DFT results

- NiAs-type magnesium telluride (10-10) surface, thickness t = 11.0 Å: HSEsol VBM depth below vacuum 6.20 eV
- GaAl2AsSb2 (010) surface (space group Imm2, #44), thickness t = 6.4 Å: DFT (r2SCAN) VBM depth below vacuum 5.18 eV
- rock-salt NaCl (space group Fm-3m), (110) surface, 18.1 Å film: PBE0@PBE VBM depth below vacuum 7.71 eV [observed: NaCl (Fm-3m): ionisation energy = 8.54 eV (photoelectric threshold)]
- HfTiO4 (space group C2/m), (100) surface, 15.0 Å film: WC VBM depth below vacuum 5.78 eV
- Sc2InN3, film, in (001) orientation,, roughly 10 Å in thickness, a {110} face of the cubic parent, outermost scandium substituted with yttrium: revPBE VBM depth below vacuum 2.34 eV
- LuTaO4 (space group P2/c), (001) surface, 10.5 Å film: DFT (PBE) VBM depth below vacuum 6.56 eV
- SnSb2Te4, 2D sheet, at an in-plane biaxial strain of +1%: rVV10 VBM depth below vacuum 5.03 eV
- In3PSb2 (010) surface (space group Imm2, #44), thickness t = 13.4 Å: DFT (PBEsol) VBM depth below vacuum 4.57 eV
- boron arsenide (space group P3m1, #156), 2D sheet, 4L: PW91 (remark: doubtful) VBM depth below vacuum 4.84 eV
- MgLiBi (space group F-43m), (110) surface, 4.6 Å film: BLYP (remark: doubtful: the cells may differ in a second way, such as a distortion that only some of them made, so their differences needn't come from the stated change) VBM depth below vacuum 3.78 eV
- MgO (space group Fm-3m), (110) surface, 17.9 Å film: DFT (LDA) VBM depth below vacuum 4.60 eV [observed: MgO (Fm-3m): ionisation energy = 6.7 eV (MIES)]
- SnCO4 (100) surface (space group I-4, #82), thickness t = 4.8 Å: HSE06@PBE VBM depth below vacuum 9.15 eV
- LiAuI4 (space group P2_1/c, #14), 2D sheet, number of layers: 1: HSE06@PBE VBM depth below vacuum 6.66 eV
- magnesium metasilicate (100) surface (space group C2/m, #12), thickness t = 6.2 Å: vdW-DF VBM depth below vacuum 7.86 eV
- Ga3AlAs3Sb (space group Cm), (010) surface, 6.1 Å film: HSE06@PBE VBM depth below vacuum 5.29 eV
- 3R-MoTe2 (space group R3m), sheet, 1 layer: rVV10 VBM depth below vacuum 5.01 eV [observed: MoTe2 (P63/mmc): ionisation energy = 4.9 eV ((0001) face, photoemission)]
- rock-salt lead selenide (001) surface (space group Fm-3m, #225), thickness t = 15.2 Å: DFT (PBEsol) VBM depth below vacuum 4.45 eV
- defect stannite zinc indium selenide (101) surface, thickness t = 10.5 Å: PBE+D3 VBM depth below vacuum 5.74 eV
- CdZnSe2 (11-20) surface (space group P3m1, #156), thickness t = 10.3 Å: HSE06@PBE VBM depth below vacuum 6.31 eV
- CrSiS3, 2D sheet: DFT (LDA) (remark: not the ground state) VBM depth below vacuum 5.91 eV
- NaCl-type lithium bromide (001) surface, thickness t = 13.5 Å: HSE06@PBE VBM depth below vacuum 7.37 eV
- monoclinic sodium hydroxide (010) surface, thickness t = 8.4 Å: DFT (r2SCAN) VBM depth below vacuum 4.47 eV
- brookite titanium dioxide (010) surface, thickness t = 13.9 Å: DFT (PBE) VBM depth below vacuum 7.74 eV [observed: TiO2 (phase not stated): ionisation energy = 7.3 eV]
- CdI2-type platinum diselenide, 2D sheet, 3L: DFT (r2SCAN) VBM depth below vacuum 4.81 eV